Computed values

According to HSE06, La3In5 [Cmcm] has an incompressibility of 54 GPa.
At the rev-vdW-DF2 level, Ba4As [Pm-3m] shows an incompressibility of 17 GPa.
According to SevenNet-0 (machine-learned potential), AgAl3Cu4 [P3m1] has an incompressibility of 110 GPa.
At the PET-OMat-S+D3(BJ) (machine-learned potential) level, Ca2CsH6Rb [Fm-3m] shows an incompressibility of 25 GPa.
According to r2SCAN, InGaAl4P6 [P1] has an incompressibility of 86 GPa.
According to PBEsol, HfTl2Ga [Fmmm] has an incompressibility of 84 GPa.
At the PET-OMat-S (machine-learned potential) level, SnSi3C [R3m] shows an incompressibility of 84 GPa.
According to PET-MAD-S 1.6+D3(BJ) (machine-learned potential), SrPtTe [Cmcm] has an incompressibility of 68 GPa.
At the PET-MAD-S 1.6+D3(BJ) (machine-learned potential) level, Bi2S3Sb2Te3 [P2/m] shows an incompressibility of 30 GPa.
According to PBEsol, Ge3NbSiTi [C2] has an incompressibility of 147 GPa.
According to PBEsol, Ag4S3SeTe4Y4 [Pm] has an incompressibility of 64 GPa.
According to PET-MAD-S 1.6 (machine-learned potential), Mo2Nb [P-3m1] has an incompressibility of 156 GPa.
At the SevenNet-0 (machine-learned potential) level, Y3IrCu2Al3 [P-62m] shows an incompressibility of 88 GPa.
At the PET-OMat-S (machine-learned potential) level, GeNi4SiSr2 [P-3m1] shows an incompressibility of 75 GPa.
According to MACE-MPA-0 (machine-learned potential), Sc3Ti3Zn7 [R3m] has an incompressibility of 84 GPa.
At the rigid-ion Morse (force field) level, BaLi4O4Sr [C2/m] shows an incompressibility of 74 GPa.